{"formula": "Mg2SeTe", "sg": "I-42d", "case": "pressurized to 6 GPa", "xc": "r2SCAN", "cell volume per atom [Å^3/atom]": 26.6}
{"formula": "V2Fe", "sg": "Fddd", "xc": "PET-OMat-S (machine-learned potential)", "cell volume per atom [Å^3/atom]": 12.4}